Computed values

GaGeP in P3m1, #156; DFT-r2SCAN; formation enthalpy -0.33 eV atom⁻¹